crystal; space group; case; theory; remark; E_ads per N atom (vs. ½ N2, negative = exothermic, ZPE excluded) [eV]
PtAl; #198; freestanding (100) thin film (t = 1.22 nm), film of 10 atomic layers, two mixed Al/Pt surfaces cut 0.92 Å above the underlying Al/Pt layer, top surface covered with an ordered nitrogen adlayer of 4.2 atoms nm⁻²; r²SCAN; "not checked against measurements; the adsorbed layer is unstable against desorbing as molecules"; 0.73
Nb; Im-3m; free-standing 0.7 nm thick (110) film, 3 atomic layers, with 6.4 N atoms/nm² adsorbed in an ordered layer on the top face; PBEsol on rescaled r²SCAN geometries; not checked against measurements; -1.96